Simulation summary

ruthenium niobium nitride (RuNb<sub>2</sub>N<sub>3</sub>) [I4/mmm] by GGA-PBEsol => theoretical band gap 0.00 eV
HgPbSSe [P3m1] by GGA-PBE => theoretical band gap 0.52 eV